Within r2SCAN+rVV10//rev-vdW-DF2, the reaction cyclo[CH(O)CHCHCHCH]* → (Cp)* + O* on Rh(111) precovered with 9.9 O per nm² (1.01 nm² cell) (remark: the same calculation in rev-vdW-DF2 missed its lab check on clean surfaces' barriers; the layer rearranges into a higher form than its reference, and a lower one may exist; the search may have missed a lower arrangement of the layer; the slab's lower magnetic state isn't used) is found to have a reaction barrier measured from the adsorbed reactant of 1.33 eV, a reverse activation energy relative to the separately adsorbed products of 1.74 eV and a difference in gas-referenced transition-state energy between the covered and clean surfaces (covered − clean) of 2.62 eV.
gaseous Zn(NH2)2⁻ (doublet, anion of: diamidozinc) was studied in ωB97X-D3(BJ) (remark: the ion is at best metastable), where its r(Zn-N) (center to ligand) equals 1.922 Å and its angle N-Zn-N equals 132 deg.
Within scalar-relativistic ωB97M-V, an isolated pair of neutral Na and Hg atoms (lowest electronic state found, head-on collision, by centre-of-mass energy) (remark: not checked against measurements) is found to have a classical turning point at 1 eV of 2.277 Å, a classical turning point at 3 eV of 1.970 Å, a classical turning point at 10 eV of 1.621 Å, a classical turning point at 30 eV of 1.327 Å, a classical turning point at 100 eV of 1.033 Å and a classical turning point at 300 eV of 0.780 Å.
a 5-layer stack of MoS2 in AbA BcB CaC AcA BaB stacking (sites lettered from the bottom, anions in capitals) was studied in rev-vdW-DF2 with spin-orbit coupling (remark: not checked against measurements), where its conduction band minimum at 0.53 of the way along Γ–K relative to the top vacuum level equals -4.572 eV, its contribution of layer 1 from the bottom to the conduction band minimum equals 27 %, its contribution of layer 2 from the bottom to the conduction band minimum equals 36 %, its contribution of layer 3 from the bottom to the conduction band minimum equals 24 %, its contribution of layer 4 from the bottom to the conduction band minimum equals 10 % and its contribution of layer 5 from the bottom to the conduction band minimum equals 3 %.
The reaction [C11H19O2]* + HfCl4 → Cl* + [C11H19O2]HfCl3* at a full inhibitor layer of 2,2,6,6-tetramethyl-3,5-heptanedione (enol) (bound by Hthd + OH* → C11H19O2* + H2O; 1.7 per nm²) on amorphous HfO2 with 6.7 OH per nm² (1.19 nm² cell) was studied in optB88-vdW//r2SCAN+rVV10 (remark: not checked against measurements; an unconfirmed saddle; one patch of a glass that a learned potential made), where its ΔE$_{TS}$ (vs. separated reactants) equals -0.13 eV and its activation barrier relative to the adsorbed state equals 0.46 eV.
the surface reaction CH$_3$C(CH$_2$)C(CH$_2$)(CH$_3$)O_ads → CH$_3$C(CH)C(CH$_2$)(CH$_3$)O_ads + H_ads on single-crystal Ru(0001) was studied in RPBE//rev-vdW-DF2, where its reaction barrier measured from the adsorbed reactant equals 0.44 eV.
A surface O atom (bonded to 3 Sn; 3.3 Å below the surface's top heavy atom; one of 6 alike) of hydroxylated rutile SnO2(110), with 4.7 terminal OH and 4.7 bridging OH per nm² was studied in r2SCAN+rVV10, where its minimum O–Sn bond length equals 2.05 Å and its longest O–Sn bond length equals 2.06 Å.
the sublimation 1/2 Al2(C12H26N2O2)2(Me)2(s) → AlC13H29N2O2(g) (C12H26N2O2 has SMILES CN(C)CCN(CC(C)(C)[O-])CC(C)(C)[O-]) (molecular crystal, space group P21/c, 2 formula units per primitive cell) was studied in r2SCAN+rVV10//rev-vdW-DF2 (remark: the same calculation in rev-vdW-DF2 missed its lab check on differences between like compounds), where its vibrationless sublimation energy Δ$_{sub}$E at 0 K equals 194.1 kJ mol⁻¹ and its ΔH$_{sub}$(298 K) estimated as ΔE$_{static}$ − 2RT equals 189.1 kJ mol⁻¹.
Within HSE06 hybrid DFT, an O vacancy (charge +1; the missing O was bonded to 2 In, 1 Ga and 1 Zn; nearest metals Ga at 1.8 Å, Zn at 2.3 Å, In at 2.4 Å, In at 3.1 Å and Ga at 3.7 Å) in amorphous InGaZnO4 of low density (5.24 g/cm³) (remark: not checked against measurements; a learned potential made the glass) is found to have a ΔE vs. the mean of the q+1 and q−1 charge states (state q never stable if ΔE > 0) of 0.65 eV.
the reaction (EtCp)* + O* → cyclo[C(CHCH3)CHCHCHCH]* + OH* on Ir(211) was studied in RPBE//rev-vdW-DF2 (remark: not checked against measurements), where its reaction energy at infinite separation of the adsorbed species equals 0.04 eV.
Within DD-r2SCAN, Ga-site B adjacent to the N vacancy in alpha-GaN (in its lowest form at each charge) (remark: not checked against measurements) is found to have a trace of the relaxation volume tensor for q = +1, E$_F$ at the VBM of -11.6 Å^3, a defect relaxation volume in charge state +1 at E$_F$ = E$_{CBM}$ of -5.6 Å^3, a biaxial strain coefficient of the formation energy ((001) plane, tensile strain positive) in charge state +1, Fermi energy at the valence-band maximum of 402 meV/% and a strain sensitivity of the charged-state formation energy at the VBM, q = +1, uniaxial tensile stress along [100], signed per unit tensile strain of 135 meV/%.
The band of the rock of CH3 bonded to C (mixed with the C-C stretch of CH3 bonded to C; rock of CH3 bonded to N; the 2nd highest in wavenumber of 4 such; 4 modes per cell) at the reacting site after the step Si-H* + Hf(NEtMe)4 → Si-Hf(NEtMe)3* + HNEtMe on H-saturated Si(100)-2×1 (two H per dimer, one on each Si) (1.2 nm² cell) was studied in DFT (PBEsol) (remark: the product may have lower forms), where its intensity-weighted band center in the harmonic approximation equals 1046 cm^-1.
A Ga atom (bonded to 4 O at 1.82 to 1.85 Å) (the lower in coupling of 2 such) in amorphous oxide of In and Ga in the atomic ratio 1:5 (defect-free, quenched sample 2) was studied in r2SCAN with semicore states (remark: such values missed their lab check; a learned potential made the glass), where its ⁷¹Ga quadrupole coupling C_Q (eQV_zz/h) equals -10.4 MHz.
the reaction SiBr3I* → SiBr2I* + Br* on Si-terminated C49-TiSi2(021) (axes a < c < b) was studied in rev-vdW-DF2, where its transition-state Si–Br bond length for the bond being broken equals 2.57 Å, its imaginary frequency of the transition state (magnitude, rigid slab) equals 40 cm^-1, its q$_{Bader}$(ads) at the TS equals -0.40 e and its ZPE correction to the forward barrier equals -0.01 eV.
the gas-phase dissociative ionization e⁻ + c-C4H2F4 → C4H2F3⁺ (SMILES F[C]1C=CC1(F)F) + F + 2 e⁻ (parent molecule: 3,3,4,4-tetrafluorocyclobutene) was studied in PBE0-D3(BJ)//ωB97X-D3(BJ), where its thermochemical threshold E$_{th}$(0 K) equals 12.67 eV.
Within CCSD(T)//PBE0-D3(BJ), the gas-phase reaction AlMe2(SiMe3) → AlMe2 + SiMe3 (remark: not checked against measurements) is found to have a reaction enthalpy for bond cleavage at 298 K of 287.7 kJ mol⁻¹.
Within r2SCAN meta-GGA, the 180° domain wall on (21-30) in wurtzite CdSe (an IDB* with a kink every 2½ cells, whose step moves those kinks, at +3% biaxial strain across the polar axis) (remark: not checked against measurements) is found to have a wall energy of 79.8 mJ/m², an E$_a$ for one-step motion of the whole domain wall, per unit area of 45.9 mJ/m² and a domain-to-domain polarization change, ΔP of 88.5 μC cm⁻².
CpAl(CH$_3$CH(CH$_2$)CH$_3$)2 on Al/Ni-terminated NiAl(110) was studied in optB88-vdW//rev-vdW-DF2 (remark: the same calculation in rev-vdW-DF2 missed its lab check on binding energies; some starts fell apart, so it may be short-lived), where its free energy of adsorption with harmonic vibrational contributions at 200 °C and 10 Pa equals 0.24 eV, its free energy of adsorption with harmonic vibrational contributions at 300 °C and 10 Pa equals 0.54 eV and its free energy of adsorption with harmonic vibrational contributions at 400 °C and 10 Pa equals 0.84 eV.
a tetragonal BaTiO$_3$(001) film (space group P4mm) between two short-circuited RuO$_2$-terminated SrRuO$_3$(001) electrodes (21 cation planes thick, ending in BaO, cubic perovskite SrRuO3 strained to fit the film, abrupt single-domain model, at the interface that the polarization points away from) was studied in r2SCAN+rVV10 (remark: not checked against measurements), where its out-of-plane separation Δz between the film's outermost cations and the electrode's terminating plane equals 2.07 Å, its rumpling of the electrode's first atomic plane equals 0.09 Å, its total Bader charge in the interface-side half of the electrode slab equals -1.05 e/nm², its Bader atomic charge averaged over the film's outermost O atoms equals -1.17 e and its maximum O–cation rumpling at the film's termination (positive for O outward) equals 0.05 Å.
CpH adsorbed on Al-terminated Al3Ti(110) was studied in detailed balance with unit sticking on r2SCAN+rVV10//rev-vdW-DF2 (remark: the same calculation in rev-vdW-DF2 missed its lab check on binding energies), where its log10 of the desorption rate constant in s⁻¹ at 200 °C equals 8.7, its log10 of the desorption rate constant in s⁻¹ at 300 °C equals 10.2 and its log10 of the desorption rate constant in s⁻¹ at 400 °C equals 11.1.
the gas-phase ion-pair formation e⁻ + GeMe3(O2CH) → GeMe3⁺ + O2CH⁻ + e⁻ was studied in r2SCAN-D4//ωB97X-D3(BJ) (remark: not checked against measurements), where its thermochemical threshold E$_{th}$(0 K) equals 7.37 eV.
Within DFT-LDA, P42/nmc tetragonal HfO$_2$ containing 6.25% yttrium and 6.25% niobium on the metal sites (stress-free, one quasi-random Hf28Y2Nb2O64 cell) (remark: the same calculation in r2SCAN+rVV10 missed its lab check) is found to have a relative energy (polar Pca2_1 phase = 0) of 43.3 meV per formula unit.
Within r2SCAN+rVV10, rutile TiO2 with 1 Ge for Ti in 8 formula units (stress-free, space group C2/m) (remark: not checked against measurements) is found to have an effective coordination number of Ge of 6, a maximum Ge displacement from the ideal position of 0.00 Å and a maximum O displacement from the ideal position of 0.06 Å.
a 4-layer stack of BN in Ab Bc Ca Ab stacking (sites lettered from the bottom, anions in capitals) was studied in DFT-LDA (remark: not checked against measurements; the LDA lacks long-range dispersion), where its E$_b$ per interface equals 10.28 meV Å⁻².